{"compound": "Pt–Rh–Pt(111) under −1.3% strain at 150 °C", "method": "RPBE adsorption energies and vibrations in a desorption rate by detailed balance", "desorption temp. [K]": 347}